Simulation summary

InGaZnO<sub>4</sub> with an amorphous structure, O atom (bonded to 2 In and 1 Zn; 2.89 Å from the defect) at an O vacancy holding one H (charge -1; as H on metal; the missing O was bonded to 3 In and 1 Ga; nearest metals In at 1.6 Å, In at 1.8 Å, In at 2.2 Å, Zn at 3.5 Å and Ga at 3.6 Å)
functional: LAK on r2SCAN geometries
remark: such values missed their lab check; a learned potential made the glass; metals trap two of the electrons, and in HSE06 such forms are almost never as stable as charge +1
C_Q (e²qQ/h) of ¹⁷O: 4.61 MHz